Simulation summary

O vacancy with added N near the amorphous SiO2/amorphous InGaZnO4 interface (model 2) (at a depth of 2.3 Å in amorphous InGaZnO4 from interface 1) was studied in TASK (remark: one site in one model; the glass itself may hold the carrier; includes a wider rearrangement of the stack; an unsure charge correction; the same calculation in HSE06 missed its lab check), where its (+3/+2) charge transition level above the VBM of amorphous InGaZnO4 equals 0.42 eV. interstitial H near the a-HfO2/a-InGaZnO4 interface (0.3 Å from interface 1 in a-HfO2, bonded to 1 O for q = +1 and to 1 In + 1 Zn for q = -1) was studied in DFT (r2SCAN) (remark: one site in one model; one charge is only metastable; the same calculation in HSE06 missed its lab check), where its (+1/0) charge transition level above the VBM of amorphous InGaZnO4 equals 5.10 eV. Within DFT (r2SCAN), oxygen vacancy (V_O) close to the interface between amorphous Al2O3 and amorphous InGaZnO4 (at a depth of 0.4 Å in amorphous Al2O3 from interface 2) (remark: one site in one model; one charge is only metastable; the same calculation in HSE06 missed its lab check) is found to have a (+1/0) charge transition level above the VBM of amorphous InGaZnO4 of 1.67 eV.